Within PET-OMAD-S (machine-learned potential), a neutral Zr-on-Ir antisite in Zr2IrPtSi2 in Pmn21 (24-atom cell, from the pure elements) is found to have a formation energy of 2.13 eV.
Within DFT-LDA, a neutral Ca vacancy in BaCaZn2Ge2 in P-3m1 (24-atom cell, from the pure elements) (remark: doubtful: it includes the strain energy of another functional's geometry) is found to have a formation energy of 3.82 eV.
A neutral Ni vacancy (12-fold site) in TiNi12 in I4/mmm (26-atom cell, Ti-rich) was studied in DFT (r2SCAN) (remark: doubtful), where its formation energy equals 1.13 eV.
Neutral lithium at an interstitial site in ZnCd7S8 in Imm2 (pure-element reservoirs, 32-atom supercell) was studied in DFT-LDA (remark: doubtful: it includes the strain energy of another functional's geometry), where its formation energy equals -1.24 eV.